SiBCN (amorphous, 8 at% H, model formula Si₂₈B₂₄N₅₄C₈H₁₀), reaction B-C + CH3OH → B-OCH3 + H-C of one molecule with one B-C bond, for cleavage of one typical 1.6 Å bond between the attacked B center with 2 N and 1 C ligands and a leaving C shared by 2 B and 2 Si at 92, 118 and 121 degrees to that bond by r2SCAN+rVV10 (remark: not checked against measurements; the glass is a bond-switching model; other bonds change too; this glass's gap and easiest reactions may be those of defects) → energy of the molecular precursor state relative to the gas-phase molecule plus the empty glass -1.04 eV
BPSG with an atomic ratio B:P:Si = 3:2:14 (modeled as Si₂₈B₆P₄O₇₅), reaction B-O + H2S → B-SH + H-O of one molecule with one B-O bond, at one 1.37 Å bond chosen for a low-energy saddle point, where the B under attack has 3 O neighbours and the leaving O has 1 B and 1 Si, its other bond lying at 118° to this one by r2SCAN+rVV10 (remark: not checked against measurements; the glass is a bond-switching model) → energy of the molecular precursor state relative to the gas-phase molecule plus the empty glass -0.50 eV
amorphous-phase HfSiO₄, reaction Hf-O + CH3OH → Hf-OCH3 + H-O of one molecule with one Hf-O bond, at one 2 Å bond selected for a low transition-state energy, attacked Hf coordinated by 6 O, leaving O by 1 Si and 1 Hf, Hf–O–Si angle 164° by PBE0-D3(BJ) on r2SCAN+rVV10 geometries (remark: not checked against measurements; a learned potential made the glass; other bonds change too; the search is unsure in glasses with a metal) → energy of the molecular precursor state relative to the gas-phase molecule plus the empty glass -0.97 eV
amorphous-phase As₂Se₃, reaction Se-Se + H2 → Se-H + H-Se of one molecule with one Se-Se bond, typical single bond, r = 2.37 Å, attacked Se (1 Se, 1 As), leaving Se (1 Se, 1 As, 101° to the bond) by r2SCAN+rVV10 (remark: not checked against measurements; a learned potential made the glass) → energy of the molecular precursor state relative to the gas-phase molecule plus the empty glass 0.07 eV
amorphous hydrogenated silicon carbonitride (a-SiCN:H) containing 21 at.% hydrogen (Si₄₆N₃₂C₂₆H₂₈ model), reaction Si-N + HCl → Si-Cl + H-N of one molecule with one Si-N bond, at one 1.71 Å bond picked for a low transition state and as typical, with the attacked Si bonded to 1 H and 3 N, and the leaving N to 1 H and 2 Si at angles of 92° and 131° to the bond by r2SCAN+rVV10 (remark: not checked against measurements; the glass is a bond-switching model; this glass's gap and easiest reactions may be those of defects) → energy of the molecular precursor state relative to the gas-phase molecule plus the empty glass -0.58 eV
amorphous-phase GeSe₂, reaction Ge-Se + H2S → Ge-SH + H-Se of one molecule with one Ge-Se bond, site selected for a low-lying product state, Ge–Se distance 2.38 Å, first shell of 4 Se for the attacked Ge and 2 Ge for the leaving Se, Ge–Se–Ge = 81° by r2SCAN on r2SCAN+rVV10 geometries (remark: not checked against measurements; a learned potential made the glass) → energy of the molecular precursor state relative to the gas-phase molecule plus the empty glass -0.12 eV
amorphous-phase InGaZnO₄, reaction Zn-O + H2 → Zn-H + H-O of one molecule with one Zn-O bond, at one 1.99 Å bond picked for a low product, with the attacked Zn bonded to 4 O, and the leaving O to 1 Ga, 1 Zn and 1 In at angles of 100° and 116° to the bond by r2SCAN on r2SCAN+rVV10 geometries (remark: not checked against measurements; a learned potential made the glass; other bonds change too; the search is unsure in glasses with a metal; includes a lasting rearrangement of the glass) → energy of the molecular precursor state relative to the gas-phase molecule plus the empty glass 0.93 eV
amorphous-phase CaMgSi₂O₆, reaction Ca-O + NH3 → Ca-NH2 + H-O of one molecule with one Ca-O bond, one representative bond (d = 2.44 Å), attacked Ca with 5 O neighbours, leaving O with 1 Si, 1 Mg and 2 Ca neighbours at 90°, 95°, 123° to the bond by r2SCAN+rVV10 (remark: not checked against measurements; a learned potential made the glass; the search is unsure in glasses with a metal) → energy of the molecular precursor state relative to the gas-phase molecule plus the empty glass 0.28 eV
amorphous hydrogenated silicon carbide (a-SiC:H) containing 42 at.% hydrogen (Si₄₀C₄₄H₆₀ model), reaction Si-C + HBr → Si-Br + H-C of one molecule with one Si-C bond, low-product bond of 1.89 Å, the attacked Si in 4-fold C coordination, the leaving C linked to 1 H and 3 Si at 84°, 113° and 116° to the bond by r2SCAN on r2SCAN+rVV10 geometries (remark: not checked against measurements; the glass is a bond-switching model) → energy of the molecular precursor state relative to the gas-phase molecule plus the empty glass 0.63 eV
amorphous-phase Hf₂Si₂O₅N₂, reaction Si-O + NH3 → Si-NH2 + H-O of one molecule with one Si-O bond, one 1.59 Å bond selected for a low-lying TS, attacked Si [3 O, 1 N], leaving O [1 Si, 1 Hf], angle 132° to the bond by rev-vdW-DF2 on r2SCAN+rVV10 geometries (remark: not checked against measurements; a learned potential made the glass; other bonds change too; the search is unsure in glasses with a metal) → energy of the molecular precursor state relative to the gas-phase molecule plus the empty glass -1.25 eV
amorphous Zn2SiO4, reaction Si-O + NH3 → Si-NH2 + H-O of one molecule with one Si-O bond, at one 1.61 Å bond picked as typical, with the attacked Si bonded to 4 O, and the leaving O to 1 Si and 2 Zn at angles of 108° and 143° to the bond by PBE0-D3(BJ) on r2SCAN+rVV10 geometries (remark: not checked against measurements; a learned potential made the glass; other bonds change too; the search is unsure in glasses with a metal) → energy of the molecular precursor state relative to the gas-phase molecule plus the empty glass 0.16 eV
amorphous-phase Si₂N₂O, reaction Si-N + CH3OH → Si-OCH3 + H-N of one molecule with one Si-N bond, single bond of length 1.72 Å chosen for a low saddle-point energy, nearest neighbours 1 O and 3 N for the attacked Si and 3 Si for the leaving N, angles to the bond at the latter 87° and 122° by r2SCAN+rVV10 (remark: not checked against measurements; a learned potential made the glass) → energy of the molecular precursor state relative to the gas-phase molecule plus the empty glass -0.16 eV
amorphous-phase TiSi₂O₆, reaction Si-O + NH3 → Si-NH2 + H-O of one molecule with one Si-O bond, at a representative 1.6 Å Si–O bond, with the attacked Si coordinated by 4 O, and the leaving O by 1 Si and 2 Ti at 100° and 151° to that bond by PBE0-D3(BJ) on r2SCAN+rVV10 geometries (remark: not checked against measurements; a learned potential made the glass; other bonds change too; the search is unsure in glasses with a metal; includes a lasting rearrangement of the glass) → energy of the molecular precursor state relative to the gas-phase molecule plus the empty glass -0.35 eV
amorphous-phase HfAl₂O₅, reaction Al-O + H2 → Al-H + H-O of one molecule with one Al-O bond, at a single typical bond 1.79 Å long, where the attacked aluminum has 4 Al–O bonds and the leaving oxygen has 2 O–Al and 2 O–Hf bonds, the reacting one at 107°, 109° and 110° to the others by r2SCAN+rVV10 (remark: not checked against measurements; a learned potential made the glass; other bonds change too; the search is unsure in glasses with a metal) → energy of the molecular precursor state relative to the gas-phase molecule plus the empty glass 1.63 eV
OSG (SiCOH) with one methyl group per Si atom (modeled as Si₂₂C₂₂O₃₃H₆₆), reaction Si-O + CH3OH → Si-OCH3 + H-O of one molecule with one Si-O bond, at a typical Si–O–Si linkage of 130°, breaking bond 1.63 Å, target Si bonded to 3 O and 1 C, leaving O to 2 Si by r2SCAN+rVV10 (remark: not checked against measurements; the glass is a bond-switching model) → energy of the molecular precursor state relative to the gas-phase molecule plus the empty glass -0.49 eV
methyl-terminated OSG (SiCOH) with Me/Si ≈ 0.33 (Si₃₀C₁₀O₅₅H₃₀ cell), reaction Si-O + H2S → Si-SH + H-O of one molecule with one Si-O bond, scission of a representative 1.62 Å bond, with 4 O around the attacked silicon and 2 Si subtending 136° at the leaving oxygen by r2SCAN on r2SCAN+rVV10 geometries (remark: not checked against measurements; the glass is a bond-switching model) → energy of the molecular precursor state relative to the gas-phase molecule plus the empty glass -0.16 eV
SiOCN (amorphous, 11 at% H, model formula Si₄₀O₄₀N₁₈C₁₀H₁₄), reaction Si-N + CH3OH → Si-OCH3 + H-N of one molecule with one Si-N bond, one bond picked for low TS energy, r = 1.72 Å, attacked Si coordination: 1 O + 3 N, leaving N coordination: 1 H + 2 Si (116°, 116° to the bond) by r2SCAN on r2SCAN+rVV10 geometries (remark: not checked against measurements; the glass is a bond-switching model) → energy of the molecular precursor state relative to the gas-phase molecule plus the empty glass -0.62 eV
amorphous silicon oxycarbide with 9% C and no H (modelled as Si42C10O64), reaction Si-O + HBr → Si-Br + H-O of one molecule with one Si-O bond, at one 1.65 Å bond picked for a low transition state, with the attacked Si bonded to 3 O and 1 C, and the leaving O to 2 Si at an angle of 92° to the bond by rev-vdW-DF2 on r2SCAN+rVV10 geometries (remark: not checked against measurements; the glass is a bond-switching model) → energy of the molecular precursor state relative to the gas-phase molecule plus the empty glass -0.50 eV
amorphous-phase Ga₂O₃, reaction Ga-O + NH3 → Ga-NH2 + H-O of one molecule with one Ga-O bond, representative scissile bond of 1.84 Å, attacked Ga center 4-fold coordinated by O, departing O 3-fold by Ga, angled 114° and 114° from that bond by rev-vdW-DF2 on r2SCAN+rVV10 geometries (remark: not checked against measurements; a learned potential made the glass; other bonds change too; the search is unsure in glasses with a metal; includes a lasting rearrangement of the glass) → energy of the molecular precursor state relative to the gas-phase molecule plus the empty glass 0.24 eV
amorphous-phase LaAlO₃, reaction Al-O + H2 → Al-H + H-O of one molecule with one Al-O bond, at one 1.78 Å bond of the attacked AlO4 unit, selected for low transition-state energy, the leaving O bound to 3 Al and 1 La at 91°, 92° and 175° from the bond by r2SCAN on r2SCAN+rVV10 geometries (remark: not checked against measurements; a learned potential made the glass; the search is unsure in glasses with a metal) → energy of the molecular precursor state relative to the gas-phase molecule plus the empty glass 0.10 eV
amorphous TeO2, reaction Te-O + HF → Te-F + H-O of one molecule with one Te-O bond, at one 1.89 Å bond picked for a low transition state, with the attacked Te bonded to 4 O, and the leaving O to 2 Te at an angle of 107° to the bond by PBE0-D3(BJ) on r2SCAN+rVV10 geometries (remark: not checked against measurements; a learned potential made the glass) → energy of the molecular precursor state relative to the gas-phase molecule plus the empty glass -0.75 eV
amorphous SiO₂ (OH/Si = 1/6, modeled as Si₃₆O₇₅H₆), reaction Si-O + H2S → Si-SH + H-O of one molecule with one Si-O bond, scission of a representative 1.59 Å bond, with 4 O around the attacked silicon and 2 Si subtending 172° at the leaving oxygen by r2SCAN on r2SCAN+rVV10 geometries (remark: not checked against measurements; the glass is a bond-switching model) → energy of the molecular precursor state relative to the gas-phase molecule plus the empty glass 0.60 eV
amorphous-phase ZnSnO₃, reaction Zn-O + H2 → Zn-H + H-O of one molecule with one Zn-O bond, at one typical 2.06 Å bond of the attacked ZnO5 unit, leaving-group O attached to 2 Sn and 2 Zn, its other bonds at 104°, 109° and 110° to this one by r2SCAN+rVV10 (remark: not checked against measurements; a learned potential made the glass; the search is unsure in glasses with a metal) → energy of the molecular precursor state relative to the gas-phase molecule plus the empty glass 0.78 eV
amorphous-phase Nb₂O₅, reaction Nb-O + CH3OH → Nb-OCH3 + H-O of one molecule with one Nb-O bond, single 3.39 Å bond picked for low TS energy, attacked Nb 5-fold coordinated by O, leaving O 2-fold coordinated by Nb with its other bonds at 113° and 134° to this one by r2SCAN+rVV10 (remark: not checked against measurements; a learned potential made the glass; other bonds change too; the search is unsure in glasses with a metal; counted from a lower form of the glass) → energy of the molecular precursor state relative to the gas-phase molecule plus the empty glass -0.80 eV